the tetragonal Mg2HgZn2Se5 (001) surface in I-4m2, tetragonal (a half layer of Hg termination above Se) was studied in r2SCAN+rVV10, where its outward relaxation of surface Hg atoms relative to the slab center equals -1.25 Å.
the orthorhombic BaRhIn3 (010) surface in Cmmm, orthorhombic (Ba termination above 2 In) was studied in r2SCAN, where its outward relaxation of surface Ba atoms relative to the slab center equals -0.22 Å.
Within r2SCAN, the rhombohedral Sc4S (10-11) surface in R-3m, rhombohedral (Sc termination above Sc and S) is found to have an outward relaxation of surface Sc atoms relative to the slab center of -0.26 Å.
Within r2SCAN+rVV10, the monoclinic Al2Te5 (20-1) surface in C2/m, monoclinic (Te termination above Te and Al) is found to have an outward relaxation of surface Te atoms relative to the slab center of -0.02 Å.
Within r2SCAN+rVV10, the monoclinic C8H8Br2CoN2S2 (11-1) surface in C2/c, monoclinic (H termination above H and C) is found to have an outward relaxation of surface H atoms relative to the slab center of 0.28 Å.
the triclinic C14H14CuN4O8 (01-1) surface in P-1, triclinic (H termination above H (out of CH), C (out of CH), O, H (out of CH), CN, C (out of CH) and CH) was studied in r2SCAN+rVV10, where its outward relaxation of surface H atoms relative to the slab center equals -0.27 Å.
Within r2SCAN+rVV10, the orthorhombic Ba5P4 (001) surface in Cmce, orthorhombic (2 Ba termination above P) is found to have an outward relaxation of surface Ba atoms relative to the slab center of -0.20 Å.
Within r2SCAN+rVV10, the cubic Pb3P2S8 (110) surface in P2_13, cubic (S termination above a half layer of Pb2S4, S, P, S, Pb, Pb and S) is found to have an outward relaxation of surface S atoms relative to the slab center of 0.05 Å.
Within r2SCAN+U, the delafossite CuCrO2 (11-20) surface (CuCrO2 termination above CuCrO2) is found to have an outward relaxation of surface Cu atoms relative to the slab center of -0.18 Å, an outward relaxation of surface Cr atoms relative to the slab center of -0.15 Å and an outward relaxation of surface O atoms relative to the slab center of -0.04 Å.
Within r2SCAN, the (110) surface of K3Ag2F7 in Ccce (ending in F over F, K and F) is found to have an outward relaxation of surface F atoms relative to the slab center of -0.39 Å.
The (100) surface of WO3 in P212121 (ending in W over O) was studied in r2SCAN, where its outward relaxation of surface W atoms relative to the slab center equals -0.89 Å.
Within r2SCAN, the orthorhombic Y2Ni2Au (010) surface in Cmmm, orthorhombic (a half layer of Au termination above Y) is found to have an outward relaxation of surface Au atoms relative to the slab center of -0.21 Å.